Computed values

At the r²SCAN level, an O vacancy with 2 La in place of 2 Hf beside it near the interface of amorphous HfO2 on amorphous InGaZnO4 (5.7 Å into the amorphous HfO2 from interface 1) (remark: one site in one model; a lower structure may be missing; not checked against measurements) shows a passivation reaction energy (negative if exothermic) exchanging atoms with double hcp La and hcp Hf (Fermi level at mid-gap of amorphous InGaZnO4) of 3.34 eV.
According to HISS, an O vacancy with 2 La in place of 2 Hf beside it near the interface of amorphous HfO2 on amorphous SiO2 (5.5 Å into the amorphous HfO2 from interface 1) (remark: one site in one model; a lower structure may be missing; includes a wider rearrangement of the stack; a hybrid's energy for a metal is a doubtful reference; not checked against measurements) has a passivation reaction energy (negative if exothermic) exchanging atoms with double hcp La and hcp Hf (Fermi level at mid-gap of amorphous HfO2) of 1.49 eV.